Calculated properties

SevenNet-l3i5 (machine-learned potential) run on Hg7S6Se in R3m (remark: without LO-TO splitting) finished: highest zone-center phonon frequency = 269 cm⁻¹
DFT (PBE) run on tetragonal NiFe in P4mm finished: lattice constant a = 2.505 Å, lattice constant c = 14.42 Å, density = 8.411 g/cm³, mean distance to the nearest neighbour = 2.505 Å, shortest distance from Ni to another atom = 2.505 Å [measured: NiFe (tetrataenite, P4/mmm): density 8.28 g/cm³]
PET-OMat-S (machine-learned potential) run on trigonal Pb2Zn2S3Te in P3m1 (remark: without LO-TO splitting) finished: highest zone-center phonon frequency = 266 cm⁻¹
AM05 run on monoclinic Cd3ZnSSe3 in Pm finished: theoretical smallest direct gap = 0.650 eV
GW (G₀W₀@PBE) run on trigonal Zn4S2SeTe in P3m1 finished: theoretical band gap = 0.97 eV
DFT (PBE) run on tetragonal Sr3V2O7 in I4/mmm, on the lattice of Sr3Hf2O7 finished: density of states within about 0.4 eV of the Fermi level = 0.357 states/eV per atom, spin polarisation near the Fermi level = 89.65 %, largest spin moment on one atom = 0.977 μB
SCAN run on SbAlP2 in R3m (remark: doubtful: it includes the strain energy of another functional's geometry) finished: formation energy = -0.10 eV per atom
DFT-LDA run on hexagonal CoSe in P6_3/mmc, +1.5% uniaxial strain along [0001] finished: theoretical band gap = 0.00 eV